{"compound": "gas-phase dissociative ionization e⁻ + HfF4(NHMe2) → HfF4⁺ + HNMe2 + 2 e⁻", "method": "r²SCAN-D4//ωB97X-D3(BJ)", "remark": "not checked against measurements", "thermochemical threshold energy at 0 K [eV]": 14.91}
{"compound": "bare β-Si3N4(0001)", "system": "surface Si atom (bonded to 3 N, and to C of the adsorbate; 0.3 Å below the adsorbate-free surface's top heavy atom) beside intact adsorbed acetylacetone (enol), coverage 0.67 per nm²", "method": "PBEsol ΔSCF on r²SCAN+rVV10 geometries", "remark": "its lab check passed, but had no case like this; the surface is metastable, as it has a lower form; at best metastable, as a reacted form is lower", "core-level Si 2p3/2 binding energy (from the vacuum level of the adsorbate-free surface, calibrated to one measured line) [eV]": 106.69, "core-level Si 2p3/2 binding-energy shift (relative to the substrate's own line) [eV]": -0.03}
{"compound": "quartz (SiO₂)", "space_group": "No. 154", "system": "nitrogen replacing oxygen adjacent to carbon replacing silicon, charge -1, C1 symmetry, local vibrational mode: the highest of 4, shared by the defect's C and N", "method": "HSE06 at r²SCAN's lattice", "remark": "its lab check passed, but had no case like this; the structure may be metastable in r2SCAN", "harmonic wavenumber [cm-1]": 1462}
{"compound": "amorphous WO3 with 4.1 OH per nm² (a model of tungsten's native oxide) versus amorphous SiO2 with 4.1 OH per nm²", "system": "initial uptake of MoOCl4 with no inhibitor, precursor at 10 Pa", "method": "transition-state theory on optB88-vdW//r²SCAN+rVV10 (no better than guessing on published processes)", "remark": "r2SCAN+rVV10 missed its lab check on sticking probabilities; first steps on ideal surfaces, not a film's selectivity; one patch of a glass that a learned potential made; the slab has a lower form; this approach missed its lab check on selectivity; uptake on oxidised W may be too low", "log10 of the uptake rate on oxidised W over that on SiO2 (250 °C)": -1.0, "log10 of the uptake rate on oxidised W over that on SiO2 (400 °C)": -0.6, "log10 of the uptake rate on oxidised W over that on SiO2 (550 °C)": -0.3}